First-principles data

| compound | case | method | remark | a_iso(⁶⁷Zn) [MHz] | smallest-magnitude ⁶⁷Zn A-tensor principal component [MHz] | ⁶⁷Zn hyperfine coupling Ayy (intermediate-magnitude principal value) [MHz] | ⁶⁷Zn hyperfine coupling Azz (largest-magnitude principal value) [MHz] |
|---|---|---|---|---|---|---|---|
| In-Ga-Zn oxide (amorphous, 4:2:3 metal atomic ratio) | Zn atom (neighbours O at 1.89, 2.00, 2.02 and 2.03 Å; nearest metal Zn at 2.76 Å; 5.36 Å from the defect) at an O vacancy holding one H (charge 0; as H on metal; the missing O was bonded to 2 In and 2 Zn; nearest metals In at 1.9 Å, Zn at 2.2 Å, In at 2.3 Å, Zn at 2.3 Å and In at 3.3 Å) | LAK on r2SCAN geometries | not checked against measurements; a learned potential made the glass; the isotropic part lacks core polarization; this form is never the stable one in HSE06 | 6.2 | 5.6 | 5.9 | 7.2 |
| In-Ga-Zn oxide (amorphous, 5:1:6 metal atomic ratio) | Zn atom (neighbours O at 1.90, 1.98 and 2.00 Å; nearest metal Zn at 2.80 Å; 1.89 Å from the defect) with the most spin in its sphere at an O vacancy with one H 2.7 Å away (charge 0; as H on metal; the missing O was bonded to 1 In and 3 Zn; the metals nearest to the vacant site are Zn at 1.9 Å, Zn at 2.0 Å, In at 2.2 Å, Zn at 2.2 Å and Zn at 3.1 Å) | r2SCAN meta-GGA | not checked against measurements; a learned potential made the glass; it may ionize in a larger cell; the isotropic part lacks core polarization; this form is never the stable one in HSE06 | 249 | 240 | 242 | 265 |
| low-density amorphous InGaZnO4 (5.24 g/cm³) | Zn atom (neighbours O at 1.88 and 1.89 Å; H at 1.56 Å; nearest metal Zn at 2.93 Å; 1.56 Å from the defect) at an O vacancy with one H 2.5 Å away (charge 0; as H on metal; the missing O was bonded to 1 Ga and 2 Zn; the metals nearest to the vacant site are Ga at 1.7 Å, Zn at 1.8 Å, Zn at 2.2 Å, Ga at 3.5 Å and Zn at 3.6 Å) | HSE06 on r2SCAN geometries | not checked against measurements; a learned potential made the glass; the isotropic part lacks core polarization; this form is never the stable one in HSE06 | -9.8 | -6.5 | -10.7 | -12.4 |
| amorphous Ga-Zn-O with Ga:Zn = 1:5 | Zn atom (neighbours O at 1.94, 1.95 and 1.96 Å; nearest metal Zn at 2.51 Å; 2.25 Å from the defect) with the most spin in its sphere at an O vacancy holding one H (charge 0; as H on metal; the missing O was bonded to 5 Zn; nearest metals Zn at 2.0 Å, Zn at 2.2 Å, Zn at 2.2 Å, Zn at 2.4 Å and Zn at 2.5 Å) | r2SCAN meta-GGA | not checked against measurements; a learned potential made the glass; it may ionize in a larger cell; the isotropic part lacks core polarization; this form is never the stable one in HSE06 | 308 | 296 | 299 | 327 |